{"formula": "monoclinic Cd₃Zn₅Br₁₆", "sg": "C2", "xc": "r2SCAN with spin-orbit coupling", "r2SCAN Rashba fraction of the CBM spin texture [%]": 0.00, "r2SCAN VBM valley splitting [meV]": 0.000}
{"formula": "orthorhombic Na₃Cu₃SeS₂", "sg": "Cmcm", "xc": "r2SCAN with spin-orbit coupling", "r2SCAN Rashba fraction of the CBM spin texture [%]": 0.00, "r2SCAN VBM valley splitting [meV]": 0.000}